free-standing Hf<sub>0.5</sub>Zr<sub>0.5</sub>O<sub>2</sub> slab (parent phase: polar orthorhombic Pca21, orientation: (101), cation layers: 8), polar axis c, Hf and Zr in alternate planes, at -1.5% biaxial strain, with 1 × (OH⁻ added on the positive face and H⁺ added on the negative face) per 36 Å² cell
functional: r2SCAN+rVV10
remark: not checked against measurements
ECoN in cation layer 1 (numbered from the positive face of the polarization): 5.2
ECoN in cation layer 2 (numbered from the positive face of the polarization): 6.8
ECoN in cation layer 3 (numbered from the positive face of the polarization): 6.8
ECoN in cation layer 4 (numbered from the positive face of the polarization): 6.7
ECoN in cation layer 5 (numbered from the positive face of the polarization): 6.8
ECoN in cation layer 6 (numbered from the positive face of the polarization): 6.8

wurtzite AlN co-doped with Ga (12.5% of cation sites) and Gd (12.5% of cation sites), σ = 0, single SQS configuration, Al<sub>36</sub>Ga<sub>6</sub>Gd<sub>6</sub>N<sub>48</sub>
functional: r2SCAN+rVV10
c-axis longitudinal speed of sound under open-circuit conditions: 8.58 km s⁻¹

isolated neutral Cd–Bi diatomic system, lowest-energy spin-unrestricted solution found
functional: scalar-relativistic r2SCAN
number of excess majority-spin electrons at a distance of 1 Å: 1
number of excess majority-spin electrons at a distance of 1.1 Å: 1
number of excess majority-spin electrons at a distance of 1.2 Å: 1
number of excess majority-spin electrons at a distance of 1.3 Å: 1
number of excess majority-spin electrons at a distance of 1.4 Å: 1
number of excess majority-spin electrons at a distance of 1.5 Å: 1

beta-Ga2O3 (space group C2/m), Bi on Ga's site, charge +2, on the Ga site with 6 O at 1.94 to 2.07 Å
functional: r2SCAN meta-GGA
average Bader charge of 6 O atoms 2.1 Å from the defect center: -1.22 e
average Bader charge of 4 Ga atoms 3.2 Å from the defect center: 2.00 e
net Bader charge of one oxygen atom located 3.3 Å from the centre of the defect: -1.29 e
average Bader charge of 3 Ga atoms 3.4 Å from the defect center: 1.91 e
net Bader charge of one oxygen atom located 3.4 Å from the centre of the defect: -1.29 e

a-InGaZnO<sub>4</sub>, H atom (neighbours Zn at 1.63 Å (which has 3 O), Zn at 1.74 Å (3 O); nearest O at 2.91 and 2.92 Å; H at 2.21 Å) at an O vacancy holding two H (charge +1; as two H on metals; the missing O was bonded to 1 Ga and 3 Zn; nearest metals Zn at 1.8 Å, Zn at 1.9 Å, Zn at 2.6 Å, Ga at 3.1 Å and In at 3.4 Å)
functional: HSE06 on r2SCAN geometries
remark: a learned potential made the glass; the structure isn't a minimum in HSE06; this form is never the stable one in HSE06
one-third of the trace of the ¹H hyperfine tensor: 107 MHz
¹H hyperfine coupling tensor principal component (smallest in magnitude): 103 MHz
middle eigenvalue of the ¹H hyperfine matrix (ordered by magnitude): 105 MHz
¹H HFCC (largest-magnitude principal component): 113 MHz

amorphous In-Zn oxide (In:Zn = 5:1), In atom (bonded to 4 O; 3.01 Å from the defect) at an O vacancy holding one H (charge +1; as H on metal; the missing O was bonded to 3 In and 1 Zn; nearest metals In at 2.0 Å, Zn at 2.5 Å, In at 2.6 Å, In at 2.8 Å and In at 3.0 Å)
functional: LAK on r2SCAN geometries
remark: such values missed their lab check, which had only other elements; a learned potential made the glass
C_Q(¹¹⁵In): 285 MHz

C-type dysprosium(III) oxide, point defect As<sub>i</sub>, μ<sub>i</sub> = μ<sub>i</sub>(pure element) for every species
functional: r2SCAN with HSE06 band edges
remark: a lower state may be missing; an unsure finite-size correction; the guest's 4f shell is frozen; not checked against measurements
formation energy for E<sub>F</sub> in the middle of the band gap: 4.17 eV
thermodynamically stable charge state at E<sub>F</sub> = E<sub>VBM</sub> + E<sub>g</sub>/2: 3 e

monoclinic P21/c ZrO<sub>2</sub> co-doped with Al (12.5%) and Mo (6.25%) on the cation sublattice, σ = 0, single SQS configuration, Zr<sub>26</sub>Al<sub>4</sub>Mo<sub>2</sub>O<sub>64</sub>
functional: DFT (PBEsol)
remark: not checked against measurements
ε<sub>∞</sub> (mean): 5.33